DFT results

With transition-state theory with Eckart tunneling on r2SCAN-D4//ωB97X-D3(BJ), we obtain for the gas-phase addition MoO2Br2 + HCl → MoO(OH)Br2Cl (remark: not checked against measurements; part of the path wasn't followed, so the barrier may be higher; may be far slower at low pressure) a log10 of the high-pressure-limit rate constant (cm³ molecule⁻¹ s⁻¹) at 100 °C of -20.0, a log10 of the high-pressure-limit rate constant (cm³ molecule⁻¹ s⁻¹) at 200 °C of -18.6, a log10 of the high-pressure-limit rate constant (cm³ molecule⁻¹ s⁻¹) at 300 °C of -17.7 and a log10 of the high-pressure-limit rate constant (cm³ molecule⁻¹ s⁻¹) at 400 °C of -17.0.
With transition-state theory with Eckart tunneling on PW6B95-D3(BJ)//ωB97X-D3(BJ), we obtain for the protonolysis reaction InCl3(g) + HCOOH(g) → In(HCOO)Cl2(g) + HCl(g) (remark: the same calculation in ωB97M-V missed its lab check on rates; overstated, as the saddle lies below the reactants) a log10 of the high-pressure-limit rate constant (cm³ molecule⁻¹ s⁻¹) at 100 °C of -14.3, a log10 of the high-pressure-limit rate constant (cm³ molecule⁻¹ s⁻¹) at 200 °C of -14.2, a log10 of the high-pressure-limit rate constant (cm³ molecule⁻¹ s⁻¹) at 300 °C of -14.2 and a log10 of the high-pressure-limit rate constant (cm³ molecule⁻¹ s⁻¹) at 400 °C of -14.1.